DFT results

cubic perovskite ZrBaO3, Cr incorporated on the Zr sublattice, sublattice concentration 1/8 by r2SCAN-L (remark: doubtful: it includes the strain energy of another functional's geometry) => energy of substitution 5.52 eV
hexagonal Ni3Pt (P63/mmc), Li incorporated on the Ni sublattice, sublattice concentration 1/18 by DFT-r2SCAN => energy of substitution -0.54 eV